rev-vdW-DF2 predicts that the reaction Ti(N(CH3)2)2Cl2(g) + 11/3 Al(C2H5)3(g) → Al3Ti(s) + 2/3 AlCl3(g) + 2 CH3NCH2(g) + 11 C2H4(g) + 13/2 H2(g) (remark: this method missed its lab check, putting depositions too far uphill) has a ZPE-uncorrected reaction energy (electronic energies only) of 12.30 eV, a thermodynamic driving force as ΔG of reaction at 200 °C, each gas at 1 bar of 0.93 eV, a thermodynamic driving force as ΔG of reaction at 300 °C, each gas at 1 bar of -1.04 eV and a thermodynamic driving force as ΔG of reaction at 400 °C, each gas at 1 bar of -3.00 eV.

CCSD(T)//ωB97X-D3(BJ) predicts that fragmentation of the vapor-phase pyridine complex AlH3(C5H5N) on electron capture into H⁻ and AlH2(C5H5N) (py: pyridine) (remark: not checked against measurements) has a reaction threshold energy from thermochemistry at 0 K of 2.70 eV.